AgTeF6 [Fm-3m], neutral F vacancy, 32-atom cell / r²SCAN+SOC / density of states N(E) averaged over approximately EF ± 0.4 eV: 0.152 states/eV per atom
epsilon-TiO, Cr on the Ti site (3-fold site), 1 in 18 / HSE / density of states N(E) averaged over approximately EF ± 0.4 eV: 0.096 states/eV per atom / electron spin polarization in an energy window around EF: 20.01 % / total magnetic moment per cell: 2.108 μ_B